InGa₃Se₄ [P3m1, #156], neutral point defect V_{Se} (site 2 of 4), 32-atom cell by PBE+D3(BJ) -> average nearest-neighbor outward relaxation at the defect site -0.156 Å, largest displacement of a host atom 0.161 Å